Calculated properties

A film, in (110) orientation, of TaAu₂Cu (about 8 Å thick, with Ag for the outermost Au) was studied in hybrid DFT (HSE06), where its density of states N(E) averaged over approximately EF ± 0.2 eV equals 0.584 states/eV per atom.
Within DFT (r2SCAN), CaNi₂In₂(010) (space group C2/m) (7.9 Å film) is found to have a density of states N(E) averaged over approximately EF ± 0.2 eV of 0.660 states/eV per atom.
Within DFT (PBEsol), ZrIrPdAl(110) (space group F4̄3m) (6.7 Å film) is found to have a density of states N(E) averaged over approximately EF ± 0.2 eV of 0.570 states/eV per atom.
Cu2InSi (space group P21/m) was studied in DFT (PBEsol), where its density of states N(E) averaged over approximately EF ± 0.2 eV equals 0.283 states/eV per atom.
Within DFT (r2SCAN), Pd₅AgSn₃(101̄0) (space group P6₃/mcm) (13.7 Å film) (remark: doubtful) is found to have a density of states N(E) averaged over approximately EF ± 0.2 eV of 0.372 states/eV per atom.
Ca₂PtP(010) (space group Amm2) (6.4 Å film) was studied in hybrid DFT (HSE06), where its density of states N(E) averaged over approximately EF ± 0.2 eV equals 0.475 states/eV per atom.
Within BEEF-vdW, Ta₃Mo₅(100) (space group I4mm) (11.2 Å film) is found to have a density of states N(E) averaged over approximately EF ± 0.2 eV of 0.730 states/eV per atom.
The (101) surface of Ta2NbAl2 (space group P4/mbm) (12.4 Å film) was studied in r2SCAN+SOC, where its density of states N(E) averaged over approximately EF ± 0.2 eV equals 0.481 states/eV per atom.
TaPt (space group P4/mmm) was studied in HSE12s, where its density of states N(E) averaged over approximately EF ± 0.2 eV equals 0.417 states/eV per atom and its average band velocity magnitude at EF equals 7.805 10⁵ m/s.
Hf₃Si (space group Pm3̄m) was studied in DFT (r2SCAN), where its density of states N(E) averaged over approximately EF ± 0.2 eV equals 0.749 states/eV per atom and its average band velocity magnitude at EF equals 4.064 10⁵ m/s.
Se (space group Cmcm) was studied in PBEsol+D3(BJ), where its density of states N(E) averaged over approximately EF ± 0.2 eV equals 0.292 states/eV per atom.
Ta₃NbP₄ (space group Imm2) was studied in OFR2, where its density of states N(E) averaged over approximately EF ± 0.2 eV equals 0.164 states/eV per atom.
V₂MoSi(110) (space group Ama2) (9.6 Å film) was studied in DFT (PBEsol), where its density of states N(E) averaged over approximately EF ± 0.2 eV equals 0.962 states/eV per atom.
Within hybrid DFT (HSE06), a film, in (110) orientation, of Zr₃NbPd₂ (about 10 Å thick ({110} on the underlying cubic axes), with Ni for the outermost Pd) is found to have a density of states N(E) averaged over approximately EF ± 0.2 eV of 0.892 states/eV per atom.
A (100) film of Ni2InSn2 (about 9 Å thick ({100} on the underlying tetragonal axes), with Sb for the outermost Sn) was studied in WC (remark: doubtful), where its density of states N(E) averaged over approximately EF ± 0.2 eV equals 0.539 states/eV per atom.
ZrTiSe2Te2 (space group P2/m) was studied in DFT (LDA), where its density of states N(E) averaged over approximately EF ± 0.2 eV equals 0.318 states/eV per atom, its isotropic shear modulus μ (Hill approximation) equals 24.34 GPa, its Young's modulus (Voigt–Reuss–Hill average) equals 59.93 GPa and its polycrystalline Poisson's ratio ν (Hill average) equals 0.231.
AuAsTe (space group C2/m) was studied in v2-sregTM, where its density of states N(E) averaged over approximately EF ± 0.2 eV equals 0.302 states/eV per atom.
Within HSE12, LaCoAl(010) (space group P2₁/c) (8.8 Å film) is found to have a density of states N(E) averaged over approximately EF ± 0.2 eV of 0.360 states/eV per atom.
TiTaW(112̄0) (space group P3m1) (11.3 Å film) was studied in HSE12s, where its density of states N(E) averaged over approximately EF ± 0.2 eV equals 0.834 states/eV per atom.
A (001) film of MgPd2As (about 8 Å thick (on the ordered crystal's own axes), with Zn for the outermost Mg) was studied in DFT (PBEsol), where its density of states N(E) averaged over approximately EF ± 0.2 eV equals 0.466 states/eV per atom.
CaRuCuSi₂(100) (space group I4̄m2) (6.0 Å film) was studied in HSE03, where its density of states N(E) averaged over approximately EF ± 0.2 eV equals 0.399 states/eV per atom.
Within hybrid DFT (HSE06), TiNbGe (space group I4/mmm) is found to have a density of states N(E) averaged over approximately EF ± 0.2 eV of 0.432 states/eV per atom.
A film, in (101) orientation, of Cu₂Al₅ (about 8 Å thick, with Pt for the outermost Cu) was studied in hybrid DFT (HSE06), where its density of states N(E) averaged over approximately EF ± 0.2 eV equals 0.313 states/eV per atom.
Within DFT (r2SCAN), LaNi₄Zn₂(101) (space group I4/mmm) (11.7 Å film) is found to have a density of states N(E) averaged over approximately EF ± 0.2 eV of 0.635 states/eV per atom.